At the r²SCAN level, Y3BiO6 (space group R-3) shows a r2SCAN-BTE phonon thermal conductivity at room temperature, maximised over all directions of 3.34 W/mK. According to Boltzmann equation in PET-OMat, on a structure that the potential relaxed and DFT didn't, tetragonal NiPbNa₂O₄ (space group P4₁22, no. 91) (temperature: 300) has an avg. phonon linewidth/frequency (300 K, BTE, ML potential) of 2.70 %, a κC/(κP + κC) at room temperature (phonon BTE, ML potential) of 10.71 %, a 4ph share of the total scattering rate of heat-carrying phonons at room temperature (phonon BTE with an ML potential) of 4.4 % and a κ-weighted median phonon MFP (MLIP, BTE, 300 K) of 56.2 nm. At the r²SCAN level, trigonal WBeSiO₆ (space group P312, no. 149) shows an ε∞ (r2SCAN) of 5.47. At the r²SCAN level, the (010) surface plane of orthorhombic AuTlS (space group Pmma, no. 51) shows an ionization potential of 4.41 eV. According to r²SCAN, triclinic MoLiO₂ (space group P1̄, no. 2) has a r2SCAN-BTE phonon thermal conductivity at room temperature, maximised over all directions of 11.99 W/mK. According to r²SCAN, trigonal ScLuTe₂ (space group P3̄m1, no. 164) has a net transport spin polarization along the majority-spin direction of 0.00 %, a min. plasma freq. over all directions of 2.86 eV, a max. eigenvalue of the ωp tensor of 3.82 eV, a ρ0λ of 20.7 10⁻¹⁶ Ω m², a (ρλ)_min (best transport axis) of 14.7 10⁻¹⁶ Ω m² and a resistivity × electron MFP, worst axis of 26.1 10⁻¹⁶ Ω m². At the r²SCAN level, the (310) surface of Ba2PbTiO6 (space group P4mm) shows a γ_surf of 1.07 J/m2. According to r2SCAN+rVV10, rhombohedral Rh₂Si₃Se₃ (space group R3̄, no. 148) has an incompressibility of 125 GPa. At the r²SCAN level, monoclinic Sc₃Cu₂AgSe₆ (space group C2/m, no. 12) shows a r2SCAN-BTE phonon thermal conductivity at room temperature, maximised over all directions of 1.08 W/mK. At the r2SCAN+rVV10 level, the (110) surface plane of tetragonal Ga₂GeTe (space group I4̄2d, no. 122) shows an ionization potential of 4.81 eV. At the r2SCAN+U level, trigonal BeMgO₂ (space group P3m1, no. 156) shows an incompressibility of 166 GPa. According to r²SCAN, hexagonal Ru₈MnLi (space group P6̄m2, no. 187) has a largest atom-resolved magnetic moment of 3.42 μ_B, a μ_0M_s of 0.00 T, a magnitude of the spin polarization at the Fermi level of 0.00 % and an E(lowest non-FM order) − E(FM) of -223 meV per magnetic atom. According to r²SCAN, hexagonal PdFeP (space group P6̄2m, no. 189) has a crystal density of 7.78 g/cc, an energy of cohesion of 4.28 eV atom⁻¹ and a DOS(EF) of 0.349 per eV per atom. According to r²SCAN, Rb2TlGaSn4 (space group Cc) has an E_f of -0.19 eV atom⁻¹. At the r²SCAN level, GeAs (space group Pbam) (temperature: 300) shows a c-axis κ_lat at room temperature from first-principles Boltzmann transport (r²SCAN) of 35.51 W/mK. At the strained cells' levels (r2SCAN, without spin-orbit coupling) level, tetragonal Ba₄As₂Se (space group I4̄2d, no. 122) (temperature: 600, bands: hse06, carriers: holes, doping: 19) shows a deformation potential E_def of the valence band of 1.4 eV.